Simulation summary

C12H10O2PbS2 (P2_1/c) | r²SCAN+rVV10 | energy of exfoliation: 38.7 meV/Å^2 | per-atom exfoliation energy: 28 meV per atom | depth of the monolayer valence band maximum below the vacuum level: 4.59 eV
UP2O6F2 (P-3m1) | r²SCAN+rVV10 | energy of exfoliation: 18.9 meV/Å^2 | per-atom exfoliation energy: 50 meV per atom | depth of the monolayer valence band maximum below the vacuum level: 5.57 eV | electron affinity (EA) of a single layer: 4.42 eV
Ba3Bi2Se6(010) surface (C2/m), Ba3Bi2Se6 termination above Ba3Bi2Se6 | r²SCAN+rVV10 | surface energy per unit area: 0.60 J/m^2
Ag3Cu3P2S8 (P1), F substituting for S, site 1a at 0.4 0.5 0.78, in the growth that favours it most | r²SCAN with HSE06 band edges | ΔE_f(q = +1) with the Fermi energy at the VBM: 0.11 eV | ΔE_f(q = 0) with the Fermi energy at the VBM: 2.29 eV | ΔE_f(q = -1) with the Fermi energy at the VBM: 2.61 eV
Ca3Al2As4(001) surface (C2/c), a half layer of Ca termination above Al, from the bulk band edges | r2SCAN | electron affinity (EA): 2.37 eV
diamond cubic Si, substitutional Ge dopant complexed with a substitutional Zn dopant | HSE06 | complex binding energy (energy cost of separating the pair) for Fermi level at the valence band maximum: 0.12 eV | complex binding energy (energy cost of separating the pair) for Fermi level in the middle of the gap: 0.10 eV | complex binding energy (energy cost of separating the pair) for Fermi level at the conduction band minimum: 0.06 eV | complex binding energy (energy cost of separating the pair) for neutral defects: 0.10 eV
NaLi3SiO4 (I4_1/a), vacancy on the Si sublattice | r²SCAN with HSE06 band edges (remark: further charges may be stable) | trap level E_t − E_v (-3/-4): 4.54 eV | trap depth E_c − E_t (-3/-4): 1.94 eV
podlesnoite (BaCa2(CO3)2F2), Cl substituting for O, site 8g at 0.14 0.63 0.25, in the growth that favours it most | r²SCAN with HSE06 band edges | formation energy with the Fermi level at midgap: 2.74 eV
Ag2Ta4O11 (R-3c), Sr on Ag's site | HSE06 (remark: further charges may be stable) | trap level E_t − E_v (+1/0): 4.13 eV | trap depth E_c − E_t (+1/0): 0.00 eV
D022 NbPd3 (I4/mmm), (001) surface, ending in half a plane of Pd over NbPd | r2SCAN | vacuum work function: 4.26 eV
Sn2WO5(110) surface (P2_1/c), SnO termination above O, a half layer of Sn2O2 and SnWO, from the bulk band edges | r²SCAN+rVV10 | electron affinity (EA): 3.69 eV
LaTi0.125Sc0.875O3 (Pnma), random alloy | r²SCAN+U | formation enthalpy: -3.88 eV/atom
LaZnPO(101) surface (P4/nmm), P termination above ZnO | r2SCAN | surface energy per unit area: 0.90 J/m^2
Li2CuO2 (Immm), (103) surface, ending in Li over O | r2SCAN | change in distance of the outermost Li atoms from the slab midplane on relaxation: 0.06 Å
BiGaIr2S6 (P2_1/m), Ir-on-Bi antisite | r²SCAN with HSE06 band edges (remark: further charges may be stable) | trap level E_t − E_v (0/-2): 1.26 eV | trap depth E_c − E_t (0/-2): 0.39 eV
CuPt-ordered In0.5Ga0.5As(11-20) surface, InGaAs2 termination above InGaAs2 | r²SCAN+rVV10 | surface energy per unit area: 0.69 J/m^2